Computed values

Rb2NaPuOF5 (I4mm) by r²SCAN+U -> mean Bader basin volume (Rb) 26.2 Å³, mean Bader basin volume (Na) 7.8 Å³, mean Bader basin volume (Pu) 16.5 Å³, mean Bader basin volume (O) 18.3 Å³, mean Bader basin volume (F) 16.7 Å³
ZnZrHf2 (No. 123) by DFT (r2SCAN) -> mean Bader basin volume (Hf) 21.2 Å³, mean Bader basin volume (Zr) 19.3 Å³, mean Bader basin volume (Zn) 20.2 Å³
CoFeHf2 (No. 123) by DFT (r2SCAN) -> mean Bader basin volume (Hf) 14.0 Å³, mean Bader basin volume (Fe) 17.3 Å³, mean Bader basin volume (Co) 17.4 Å³
Al3WTi4 (No. 123) by DFT (r2SCAN) -> mean Bader basin volume (Ti) 11.7 Å³, mean Bader basin volume (W) 25.7 Å³, mean Bader basin volume (Al) 18.3 Å³
α-PbO2-type CaCl2 by r²SCAN+rVV10 -> mean Bader basin volume (Ca) 13.2 Å³, mean Bader basin volume (Cl) 34.0 Å³
Cs3IBr (P21/m) by r²SCAN+rVV10 -> mean Bader basin volume (Cs) 56.6 Å³, mean Bader basin volume (I) 64.0 Å³, mean Bader basin volume (Br) 51.0 Å³
ZnIn2SnCl6 (P1) by r²SCAN+rVV10 -> mean Bader basin volume (Zn) 12.4 Å³, mean Bader basin volume (In) 30.2 Å³, mean Bader basin volume (Sn) 25.1 Å³, mean Bader basin volume (Cl) 30.4 Å³
Ca2MnInO5 (P21) by r²SCAN+U -> mean Bader basin volume (Ca) 11.8 Å³, mean Bader basin volume (Mn) 8.8 Å³, mean Bader basin volume (In) 11.6 Å³, mean Bader basin volume (O) 13.8 Å³
Nb3Gd2Ge4 (No. 62) by DFT (r2SCAN) -> mean Bader basin volume (Gd) 17.3 Å³, mean Bader basin volume (Nb) 16.7 Å³, mean Bader basin volume (Ge) 21.8 Å³
GaMnZr2 (No. 123) by DFT (r2SCAN) -> mean Bader basin volume (Zr) 17.3 Å³, mean Bader basin volume (Mn) 19.6 Å³, mean Bader basin volume (Ga) 21.5 Å³
SnAl2Sc8 (No. 12) by DFT (r2SCAN) -> mean Bader basin volume (Sc) 16.4 Å³, mean Bader basin volume (Al) 33.6 Å³, mean Bader basin volume (Sn) 40.8 Å³
CaPdZnGa (R3m) by DFT (r2SCAN) -> mean Bader basin volume (Ca) 15.2 Å³, mean Bader basin volume (Pd) 25.5 Å³, mean Bader basin volume (Zn) 21.4 Å³, mean Bader basin volume (Ga) 20.7 Å³
FrSbBrF3 (No. 2) by DFT (r2SCAN) -> mean Bader basin volume (Fr) 42.1 Å³, mean Bader basin volume (Sb) 20.1 Å³, mean Bader basin volume (Br) 42.1 Å³, mean Bader basin volume (F) 16.5 Å³
Co2LiGe (No. 225) by DFT (r2SCAN) -> mean Bader basin volume (Li) 2.6 Å³, mean Bader basin volume (Co) 13.0 Å³, mean Bader basin volume (Ge) 14.5 Å³
TbB6 (No. 221) by DFT (r2SCAN) -> mean Bader basin volume (Tb) 16.4 Å³, mean Bader basin volume (B) 8.7 Å³
Sc2VRu5B2 (P4/mbm) by DFT (r2SCAN) -> mean Bader basin volume (Sc) 9.6 Å³, mean Bader basin volume (V) 9.6 Å³, mean Bader basin volume (Ru) 17.1 Å³, mean Bader basin volume (B) 7.8 Å³
VCrAsO6 (No. 102) by r²SCAN+U -> mean Bader basin volume (Cr) 7.5 Å³, mean Bader basin volume (V) 6.8 Å³, mean Bader basin volume (As) 5.9 Å³, mean Bader basin volume (O) 11.0 Å³
Fe2CoRuSb8 (P2/m) by DFT (r2SCAN) -> mean Bader basin volume (Fe) 13.1 Å³, mean Bader basin volume (Co) 13.5 Å³, mean Bader basin volume (Ru) 18.3 Å³, mean Bader basin volume (Sb) 23.8 Å³
CsHS6 (No. 2) by r²SCAN+rVV10 -> mean Bader basin volume (Cs) 37.0 Å³, mean Bader basin volume (H) 4.0 Å³, mean Bader basin volume (S) 25.7 Å³
GaIrCo2 (No. 216) by DFT (r2SCAN) -> mean Bader basin volume (Co) 10.6 Å³, mean Bader basin volume (Ir) 18.5 Å³, mean Bader basin volume (Ga) 10.5 Å³
V2IrSrO8 (No. 164) by DFT (r2SCAN) -> mean Bader basin volume (Sr) 17.6 Å³, mean Bader basin volume (Ir) 11.9 Å³, mean Bader basin volume (V) 7.7 Å³, mean Bader basin volume (O) 16.0 Å³
ScAlSi (Cmcm) by DFT (r2SCAN) -> mean Bader basin volume (Sc) 11.5 Å³, mean Bader basin volume (Al) 11.9 Å³, mean Bader basin volume (Si) 28.1 Å³
BaHg2O2Cl2 (P4/mbm) by DFT (r2SCAN) -> mean Bader basin volume (Ba) 25.4 Å³, mean Bader basin volume (Hg) 21.7 Å³, mean Bader basin volume (O) 14.4 Å³, mean Bader basin volume (Cl) 28.2 Å³
AlCu5Si2 (No. 55) by DFT (r2SCAN) -> mean Bader basin volume (Cu) 12.0 Å³, mean Bader basin volume (Al) 6.3 Å³, mean Bader basin volume (Si) 15.5 Å³
ZnIr3La2Ge4 (No. 115) by DFT (r2SCAN) -> mean Bader basin volume (La) 20.8 Å³, mean Bader basin volume (Ir) 23.1 Å³, mean Bader basin volume (Zn) 14.5 Å³, mean Bader basin volume (Ge) 16.2 Å³
Al3Ga3Nb2 (No. 115) by DFT (r2SCAN) -> mean Bader basin volume (Nb) 18.5 Å³, mean Bader basin volume (Ga) 17.4 Å³, mean Bader basin volume (Al) 11.9 Å³
Bi4Sr3BaO12 (No. 1) by DFT (r2SCAN) -> mean Bader basin volume (Ba) 23.3 Å³, mean Bader basin volume (Sr) 17.2 Å³, mean Bader basin volume (Bi) 14.9 Å³, mean Bader basin volume (O) 15.1 Å³
C14H15BrN2O4 (No. 4) by r²SCAN+rVV10 -> mean Bader basin volume (C) 8.9 Å³, mean Bader basin volume (H) 6.2 Å³, mean Bader basin volume (O) 16.2 Å³, mean Bader basin volume (N) 16.8 Å³, mean Bader basin volume (Br) 37.1 Å³
AuSbSe (No. 6) by DFT (r2SCAN) -> mean Bader basin volume (Au) 23.8 Å³, mean Bader basin volume (Sb) 23.5 Å³, mean Bader basin volume (Se) 24.6 Å³
CuCo2La5 (No. 140) by DFT (r2SCAN) -> mean Bader basin volume (La) 26.7 Å³, mean Bader basin volume (Co) 23.1 Å³, mean Bader basin volume (Cu) 29.4 Å³
Al4GaZn2 (No. 166) by DFT (r2SCAN) -> mean Bader basin volume (Zn) 16.4 Å³, mean Bader basin volume (Ga) 18.0 Å³, mean Bader basin volume (Al) 14.8 Å³
Mg5CaSr4 (No. 123) by DFT (r2SCAN) -> mean Bader basin volume (Sr) 25.6 Å³, mean Bader basin volume (Ca) 18.9 Å³, mean Bader basin volume (Mg) 47.4 Å³